Computed values

Q: What does MS1 give for the (001) surface of ZnVO3 (space group P-1) (5.0 Å film)?
A: The highest spin moment of any atom is 1.000 μ_B.

Q: What does GGA-PBEsol give for Ge₅Se₃SnTe₃ (space group Cm, #8)?
A: The formation enthalpy is -0.2 eV per atom.

Q: What does r²SCAN give for the neutral C interstitial (Cᵢ) in intermetallic Sc₂VPt₉ (space group P4/mmm, #123) (24-atom host supercell, chemical potentials taken from the elemental phases) (remark: doubtful: it includes the strain energy of another functional's geometry)?
A: The E_f is 2.5 eV.

Task: estimate the r²SCAN result for the (101) face of intermetallic Ti₃Fe₂Al (space group P4/mmm, #123) (slab thickness = 5.6 Å).
Answer: mean nearest-neighbor separation 2.429 Å, distance between the top and bottom atomic planes of the slab 4.275 Å and shortest interatomic distance 2.303 Å

Task: estimate the HSEsol result for intermetallic Y₆RuGa₂ (space group P31m, #157) (remark: doubtful: the average over energy may be far from the value at the Fermi level itself, and can even change the other way).
Answer: density of states within about 0.4 eV of the Fermi energy 0.728 states/eV per atom

Q: What does r²SCAN give for S replacing O (S_O) in bismuth gallium oxide BiGaO₃ (space group R-3, #148) (1-in-24 replacement)?
A: The a-axis lattice constant is 5.156 Å, the average distance from the impurity site to the 3 nearest atoms is 2.519 Å and the relative change in mean atomic volume is 4.007 %.

Q: What does r²SCAN give for C₂Sn₂TiZr₃ (space group P3m1, #156)?
A: The density of states within about 0.4 eV of the Fermi energy is 0.404 states/eV per atom.

Task: estimate the GGA-PBEsol result for a neutral Se vacancy (V_Se) (3-fold site) in titanium manganese selenide Ti₄MnSe₈ (space group I-4m2, #119) (cell size N_atoms = 26).
Answer: density of states within about 0.4 eV of the Fermi energy 0.625 states/eV per atom, spin polarization P close to the Fermi level 7.39 %, total spin magnetic moment of the cell 10.85 μ_B and highest spin moment of any atom 3.989 μ_B

Q: What does PBEsol+DMFT give for Au replacing vanadium (Au_V) in magnesium vanadium oxide MgVO₃ (space group Cmcm, #63) (doped with 16.7% gold)?
A: The maximum long-time d-shell magnetic moment in the paramagnetic phase is 1.015 μ_B and the maximum instantaneous local moment of a d shell is 1.625 μ_B.

Q: What does HSE give for ordered Sn₀.₄Ge₀.₂Si₀.₄ (space group C2/m, #12) (remark: doubtful)?
A: The theoretical band gap is 0.3 eV.

Q: What does AM05 give for the (001) surface of HfNb2Sb (space group Cmcm) (3.6 Å film) (remark: doubtful: it includes the strain energy of another functional's geometry)?
A: The specific surface energy is 2.1 J m⁻².

Task: estimate the GGA-PBEsol result for P replacing Te (P_Te) (site 1 of 2) in ordered CdSe₀.₆Te₀.₄ (space group Cm, #8) (1-in-6 replacement).
Answer: substitution energy E_sub 1.3 eV